{"compound": "bare (110)-oriented tungsten surface", "system": "surface W atom (bonded to H and 10 W; level with the adsorbate-free surface's top heavy atom; one of 3 alike) beside the adsorbed product of the step Me* → CH2* + H* (earlier: Me is adsorbed alone), adsorbed at a surface density of 0.88 × 10¹⁴ per cm²", "method": "RPBE ΔSCF on r2SCAN+rVV10 geometries", "remark": "its lab check passed, but had no case like this; the product may have lower forms", "W 4f7/2 binding energy (referenced to the Fermi level, calibrated to one measured line) [eV]": 31.23, "W 4f7/2 chemical shift referenced to the substrate's own W 4f7/2 line [eV]": -0.16}
{"compound": "amorphous HfO2 between W(110) electrodes with 6.2 more O per nm²", "system": "W atom (bonded to 3 O at 2.07 to 2.29 Å and 6 W at 2.71 to 3.31 Å; bonded to the added O; in the electrode's outer plane) at interstitial O (1.3 Å outside the electrode's outer plane) in a stack", "method": "PBEsol ΔSCF on r2SCAN geometries", "remark": "atoms' shifts narrowly missed their lab check; one small model of the interface; the stack has a lower, rebuilt form; includes a wider rearrangement of the stack", "W 4f7/2 BE (vs. EF, calibrated to one measured line) [eV]": 31.76, "W 4f core-level shift relative to the mean binding energy inside the defect-free electrode [eV]": 0.63, "tungsten 4f chemical shift excluding final-state screening, referred to the average photoemission line inside the electrode when the defect is not present [eV]": 0.73, "screening contribution to the W 4f binding-energy shift, referenced to the average inside the electrode of the defect-free stack [eV]": -0.10}
{"compound": "amorphous Al2O3 sandwiched between two W(110) electrodes", "system": "mean line of the regular W atoms inside the electrode in a stack", "method": "PBEsol ΔSCF on r2SCAN geometries", "remark": "one small model of the interface; the stack has a lower, rebuilt form", "W 4f7/2 BE (vs. EF, calibrated to one measured line) [eV]": 31.14}
{"compound": "low-cristobalite SiO2 (101) facet terminated by single silanols at 4.9/nm²", "system": "W atom (in Cl3HW; bonded to H and 3 Cl, and to 2 O of the surface) of the adsorbed product of the step O-WCl4* + AlHMe2 → O-WHCl3* + AlMe2Cl (earlier: WCl5 binds at O-H and loses Cl as HCl), adsorbed at a surface density of 0.61 × 10¹⁴ per cm²", "method": "r2SCAN ΔSCF on r2SCAN+rVV10 geometries", "remark": "its lab check passed, but had no case like this; its calibration, in a metal, may not carry over; the product may have lower forms; less sure, as electrons probably drifted into a level that the hole pulls down; about the mean of a spin-split line; less sure for a transition metal in a compound", "BE(W 4f7/2) relative to E_vac of the surface prior to adsorption (single-line experimental calibration) [eV]": 40.54}